| compound | symmetry | system | method | result | experiment |
|---|---|---|---|---|---|
| Mg14Ti7O12N9 | P-3m1 | - | r²SCAN | mass density 4.16 g/cm^3; ΔE vs. competing phases 6 meV per atom; crystal binding energy relative to isolated atoms 5.65 eV/atom; Fermi-level density of states 0.14 per eV per atom | - |
| BeAlAsPo | R3m | - | r²SCAN+rVV10 | mass density 5.57 g/cm^3; ΔE vs. competing phases 17 meV per atom; crystal binding energy relative to isolated atoms 3.63 eV/atom | - |
| LiGaGe2As4 | I-42m | - | r²SCAN | mass density 4.79 g/cm^3; ΔE vs. competing phases 44 meV per atom; crystal binding energy relative to isolated atoms 3.21 eV/atom | - |
| KBaGeNbO6 | F-43m | - | r²SCAN | mass density 5.95 g/cm^3; ΔE vs. competing phases 71 meV per atom; crystal binding energy relative to isolated atoms 5.59 eV/atom | - |
| LuNbO3 | Pnma | - | r²SCAN+rVV10 | mass density 8.84 g/cm^3; ΔE vs. competing phases 241 meV per atom; crystal binding energy relative to isolated atoms 7.01 eV/atom | - |
| Sc2Mg3Ti2B12N | R3m | - | r²SCAN | mass density 3.52 g/cm^3; ΔE vs. competing phases 38 meV per atom; crystal binding energy relative to isolated atoms 5.83 eV/atom; Fermi-level density of states 0.17 per eV per atom | - |
| CsTiBO4 | F-43m | - | r²SCAN | mass density 3.86 g/cm^3; ΔE vs. competing phases 42 meV per atom; crystal binding energy relative to isolated atoms 6.08 eV/atom | - |
| Y2WN4 | Pnma | - | r²SCAN | mass density 6.42 g/cm^3; ΔE vs. competing phases -71 meV per atom; crystal binding energy relative to isolated atoms 6.55 eV/atom | - |
| KMn4O8 | Cm | - | r²SCAN | mass density 4.64 g/cm^3; ΔE vs. competing phases -5 meV per atom; crystal binding energy relative to isolated atoms 4.90 eV/atom | - |
| ZrTiRu4Sn2 | P4/mmm | - | r²SCAN+rVV10 | mass density 10.24 g/cm^3; ΔE vs. competing phases 7 meV per atom; crystal binding energy relative to isolated atoms 6.24 eV/atom | - |
| As4S3 | R3m | - | r²SCAN+rVV10 | mass density 3.63 g/cm^3; ΔE vs. competing phases 15 meV per atom; crystal binding energy relative to isolated atoms 3.19 eV/atom | As4S3 (α-dimorphite, Pnma): density = 3.57 g/cm³ (X-ray density, X-ray diffraction) |
| K2ReN3 | Cmcm | - | r²SCAN | mass density 4.16 g/cm^3; ΔE vs. competing phases 49 meV per atom; crystal binding energy relative to isolated atoms 4.34 eV/atom | - |
| LaAsO | Cmcm | - | r²SCAN | mass density 6.28 g/cm^3; ΔE vs. competing phases 1 meV per atom; crystal binding energy relative to isolated atoms 5.75 eV/atom; Fermi-level density of states 0.14 per eV per atom | - |
| KCoO2 | P2_1/c | - | r²SCAN+U+rVV10 | mass density 3.39 g/cm^3; ΔE vs. competing phases 60 meV per atom | KCoO2 (tetragonal, P4/nmm): density = 3.65 g/cm³ (powder, directly measured, not X-ray density) |
| Sc3O4 | Cmmm | - | r²SCAN | mass density 3.90 g/cm^3; ΔE vs. competing phases 142 meV per atom; crystal binding energy relative to isolated atoms 6.88 eV/atom; Fermi-level density of states 0.23 per eV per atom | - |
| NaZnSnBi | P212121 | - | r²SCAN | mass density 6.15 g/cm^3; ΔE vs. competing phases 44 meV per atom; crystal binding energy relative to isolated atoms 2.19 eV/atom | - |
| V2Be5B4 | Fmmm | - | GGA-PBEsol | mass density 3.57 g/cm^3; ΔE vs. competing phases 261 meV per atom; Fermi-level density of states 0.35 per eV per atom | - |
| ZrMnCo2As2 | I-42d | - | r²SCAN | mass density 7.38 g/cm^3; ΔE vs. competing phases 93 meV per atom; crystal binding energy relative to isolated atoms 4.54 eV/atom; Fermi-level density of states 0.41 per eV per atom | - |
| CaNiCo2O6 | R-3 | - | r²SCAN+rVV10 | mass density 4.71 g/cm^3; ΔE vs. competing phases 13 meV per atom; crystal binding energy relative to isolated atoms 5.15 eV/atom | - |
| Ti3Co2Cu2Sb4 | R3m | - | r²SCAN | mass density 7.08 g/cm^3; ΔE vs. competing phases 32 meV per atom; crystal binding energy relative to isolated atoms 4.21 eV/atom; Fermi-level density of states 0.35 per eV per atom | - |
| AlCr(BO3)2 | R-3 | - | r²SCAN+U | mass density 3.94 g/cm^3; ΔE vs. competing phases 0 meV per atom | - |
| Sr4ZnSi7 | P3m1 | - | r²SCAN | mass density 3.63 g/cm^3; ΔE vs. competing phases 22 meV per atom; crystal binding energy relative to isolated atoms 3.89 eV/atom; Fermi-level density of states 0.23 per eV per atom | - |
| RbK2CoV2O8 | P-3m1 | spin polarisation off | r²SCAN+rVV10 | mass density 3.86 g/cm^3; crystal binding energy relative to isolated atoms 5.15 eV/atom | - |
| Li2Ni3O5 | R-3m | - | r²SCAN | mass density 5.30 g/cm^3; ΔE vs. competing phases 37 meV per atom; crystal binding energy relative to isolated atoms 4.58 eV/atom; Fermi-level density of states 0.32 per eV per atom | - |
| GdFeNi2 | R-3m | - | r²SCAN | mass density 9.16 g/cm^3; ΔE vs. competing phases 14 meV per atom; crystal binding energy relative to isolated atoms 4.74 eV/atom; Fermi-level density of states 0.56 per eV per atom | - |
| Ca3InTe4 | Pm-3m | - | r²SCAN | mass density 4.82 g/cm^3; ΔE vs. competing phases 47 meV per atom; crystal binding energy relative to isolated atoms 3.73 eV/atom; Fermi-level density of states 0.17 per eV per atom | - |
| Ba3GaTe4I | I4/mcm | - | SCAN | mass density 5.51 g/cm^3 | - |
| CsBaCuO2 | Pnma | - | r²SCAN+U | mass density 5.41 g/cm^3; ΔE vs. competing phases 5 meV per atom | - |
| perovskite KTaO3 | - | - | r²SCAN | mass density 7.00 g/cm^3; ΔE vs. competing phases -86 meV per atom; crystal binding energy relative to isolated atoms 6.39 eV/atom | density = 7.012 g/cm³ (cubic perovskite) |
| MoF4 | I4/mmm | - | r²SCAN+U+rVV10 | mass density 4.56 g/cm^3; ΔE vs. competing phases 27 meV per atom | - |
| VCrAlB2 | Cmcm | - | r²SCAN | mass density 5.08 g/cm^3; ΔE vs. competing phases 62 meV per atom; crystal binding energy relative to isolated atoms 5.35 eV/atom; Fermi-level density of states 0.40 per eV per atom | - |
| Ca9Sn3N2 | P-3m1 | - | r²SCAN | mass density 3.44 g/cm^3; ΔE vs. competing phases -18 meV per atom; crystal binding energy relative to isolated atoms 3.64 eV/atom; Fermi-level density of states 0.47 per eV per atom | - |